DFT results

LuUCu₄Si₄ (space group P4/mmm) was studied in r²SCAN, where its avg. Bader vol. (Lu) equals 14.4 Å3, its avg. Bader vol. (U) equals 20.2 Å3, its avg. Bader vol. (Cu) equals 13.5 Å3 and its avg. Bader vol. (Si) equals 16.4 Å3.

Within r²SCAN, Ca2Rh3Ga5 (space group Ibam) is found to have an avg. Bader vol. (Ca) of 13.4 Å3, an avg. Bader vol. (Rh) of 21.9 Å3 and an avg. Bader vol. (Ga) of 17.5 Å3.

Hf₄In₂CN (space group P3̄m1) was studied in r²SCAN, where its avg. Bader vol. (Hf) equals 14.4 Å3, its avg. Bader vol. (In) equals 26.7 Å3, its avg. Bader vol. (C) equals 13.9 Å3 and its avg. Bader vol. (N) equals 12.3 Å3.

Within r²SCAN, NiPdCuAl (space group F4̄3m) is found to have an avg. Bader vol. (Ni) of 13.9 Å3, an avg. Bader vol. (Pd) of 18.8 Å3, an avg. Bader vol. (Cu) of 11.1 Å3 and an avg. Bader vol. (Al) of 6.2 Å3.

Heusler Rh₂MnSi was studied in r²SCAN, where its avg. Bader vol. (Rh) equals 15.9 Å3, its avg. Bader vol. (Mn) equals 9.4 Å3 and its avg. Bader vol. (Si) equals 11.4 Å3.

Ag5InSn (space group C2/c) was studied in r²SCAN, where its avg. Bader vol. (Ag) equals 18.6 Å3, its avg. Bader vol. (In) equals 19.3 Å3 and its avg. Bader vol. (Sn) equals 22.2 Å3.

Within r²SCAN, NiAgSb2 (space group P-3m1) is found to have an avg. Bader vol. (Ni) of 13.3 Å3, an avg. Bader vol. (Ag) of 19.8 Å3 and an avg. Bader vol. (Sb) of 24.6 Å3.

SrHfRh (space group P4/nmm) was studied in r²SCAN, where its avg. Bader vol. (Sr) equals 24.5 Å3, its avg. Bader vol. (Hf) equals 17.3 Å3 and its avg. Bader vol. (Rh) equals 40.8 Å3.